ordered ZnSe₀.₇₅S₀.₂₅ (P4̄3m) by r2SCAN meta-GGA → mean net atomic charge of Zn from Bader analysis 0.87 e, mean net atomic charge of Se from Bader analysis -0.84 e, mean net atomic charge of S from Bader analysis -0.96 e
Cs₃RuCl₆ (C2/m) by HSE06 hybrid DFT → calculated bandgap 2.15 eV